compound & symmetry & system & functional & cell volume per atom [Å³ per atom] \\
\hline
GaTlMg$_{10}$ & #5 & (001)-plane biaxial strain: -1.5% & SevenNet-l3i5 (machine-learned potential) & 22 \\